Computed values

When W2ZnO4 [Fd-3m] is calculated with MS-B86bl, the formation energy is -0.96 eV/atom.
We ran DFT (PBEsol) on monoclinic Ca2 Ge3 Pd2 Ru2 Si1 [C2] and found that its formation energy is -0.69 eV/atom.
When triclinic Ag1 Cl12 Nb2 [P1̄] is calculated with HSE06+D3(BJ), the formation energy is -1.16 eV/atom.
When tetragonal Na2 Sn1 Te4 Zn1 [I4̄] is calculated with MACE-MPA-0 (machine-learned potential), the formation energy is -0.55 eV/atom.